Computed values

the reaction Al(N(CH3)2)3* + CuI* → Al(N(CH3)2)3I* + Cu* on Al/Cu-terminated η2-CuAl(001) (axes b < c < a) was studied in rev-vdW-DF2 (remark: this method puts whole depositions too far uphill), where its reaction energy (each species adsorbed separately) equals 0.34 eV. Within PBEsol, random substitution of copper by nickel in copper in Fm-3m, no. 225 (c = 5.8/100 per lattice site) is found to have a root-mean-square displacement of the atoms from their lattice sites of 0.01 Å and a largest principal strain against the perfect crystal at equal volume (in any cell, uncertain by up to 2 points) of 0.2 %.